Simulation summary

intermetallic Fe8Al3(0001) surface (R-3m) by r2SCAN => work function 4.24 eV